Calculated properties

Calculations on a (11-20)-oriented ordered Mg0.5Zn0.5O surface [P3m1] (6.5 Å thick film) with DFT-PBEsol yield an ionization potential of 5.81 eV.
With HSE06@PBE, we obtain for the (10-10) surface of wurtzite SiGe [P63mc] (6.8 Å film, hydrogen-capped) an ionization potential of 4.89 eV.
With DFT-PBE, we obtain for a (100)-oriented KNaSe surface [Pnma] (8.1 Å thick film) an ionization potential of 3.48 eV.
Calculations on a (11-20)-oriented Al2CO surface [P-6m2] (6.9 Å thick film) with DFT-PBEsol yield an ionization potential of 5.29 eV.
Calculations on the (010) surface of Al4PAs3 [Cm] (9.9 Å film) with DFT-PBEsol yield an ionization potential of 5.54 eV.
Calculations on a (11-20)-oriented ordered Sc0.5In0.25Al0.25N surface [R-3m] (4.7 Å thick film) with DFT (LDA) yield an ionization potential of 3.93 eV.
With PW91, we obtain for a (11-20)-oriented Li2TaSbO6 surface [R-3] (5.2 Å thick film) an ionization potential of 6.69 eV.
Calculations on the (11-20) surface of Sn2GeSeTe2 [P3m1] (6.4 Å film) with optB86b-vdW yield an ionization potential of 4.91 eV.
Calculations on a (010)-oriented GaAl2PAs2 surface [Imm2] (12.0 Å thick film) with PBE+SOC yield an ionization potential of 5.25 eV.
With HSE03, we obtain for a (110)-oriented chalcopyrite ZnGeP2 surface (3.9 Å thick film) an ionization potential of 6.08 eV.
With DFT (LDA), we obtain for a 2D sheet of WMo2S6 [Cm] (1L nanosheet) an ionization potential of 6.09 eV.
With LAK, we obtain for a (11-20)-oriented ordered AlAs0.5P0.5 surface [P3m1] (11.9 Å thick film) an ionization potential of 5.83 eV.
With DFT-HSE06, we obtain for a (111) film of Cs2GeCl6 (about 11 Å thick, with Ag for the outermost Cs) an ionization potential of 8.14 eV.
Calculations on the (11-20) surface of rhombohedral Al4C3 [R-3m] (5.0 Å film) with PBE+D3(BJ) yield an ionization potential of 4.64 eV.
Calculations on a (100)-oriented matlockite PbFCl surface (4.1 Å thick film) with DFT (LDA) yield an ionization potential of 7.24 eV.
With SCAN, we obtain for a (001) slab of SnO2 (~8 Å thick) an ionization potential of 7.61 eV.
Calculations on a (100)-oriented Li2HfO3 surface [C2/m] (4.7 Å thick film) with DFT-PBEsol yield an ionization potential of 5.84 eV.
Calculations on a (001)-oriented trirutile-type MgTa2O6 surface (18.4 Å thick film) with PBE0@PBE yield an ionization potential of 9.14 eV.
Calculations on a sheet of Sb2SeTe2 with PBE+D3(BJ) (remark: doubtful) yield an ionization potential of 4.84 eV.
With DFT-PBE, we obtain for a (100)-oriented rutile-type ZrO2 surface [P4_2/mnm] (9.7 Å thick film) an ionization potential of 7.24 eV.
Calculations on a (11-20)-oriented ordered MgS0.8Se0.2 surface [R3m] (8.1 Å thick film) with DFT-r2SCAN yield an ionization potential of 6.57 eV.
Calculations on the (001) surface of wulfenite (PbMoO4) [I41/a] (15.4 Å film) with rev-vdW-DF2 yield an ionization potential of 7.46 eV.
With PBE+D3(BJ), we obtain for a 2D sheet of WSTe [R3m] (1L nanosheet) (remark: doubtful) an ionization potential of 5.74 eV.
Calculations on a 2D sheet of Zn2PBr [R3m] (1L nanosheet) with DFT-HSE06 (remark: doubtful) yield an ionization potential of 4.57 eV.
Calculations on the (11-20) surface of B2NP [R3m] (8.7 Å film) with DFT (LDA) yield an ionization potential of 5.07 eV.
With DFT-r2SCAN, we obtain for a (001)-oriented pseudobrookite MgTi2O5 surface (5.0 Å thick film) an ionization potential of 6.23 eV.
With DFT-PBE, we obtain for a 2D sheet of Sn2GeSb6Te12 an ionization potential of 4.93 eV.
With HSEsol, we obtain for a 2D sheet of SnBiSbTe4 (remark: doubtful) an ionization potential of 5.42 eV.
With DFT (LDA), we obtain for a (100)-oriented Y2O2Te surface [I4/mmm] (3.9 Å thick film) an ionization potential of 4.70 eV.
With DFT (LDA), we obtain for a sheet of CdZnCl4 [C2/m] (1 layer) an ionization potential of 8.05 eV.
With vdW-DF-cx, we obtain for a (110)-oriented Na2HgO2 surface [I4/mmm] (4.9 Å thick film) an ionization potential of 4.45 eV.
With AM05, we obtain for a (11-20)-oriented ordered In0.4Ga0.4Al0.2As surface [R3m] (8.3 Å thick film) an ionization potential of 4.92 eV.